PBEsol run on Ge2HfO8Ti (C2/m), same cell size and shape as HfZr2TiO8 (remark: doubtful) finished: relative permittivity εr (electronic contribution, averaged over directions) = 6.194, mean long-wavelength refractive index = 2.489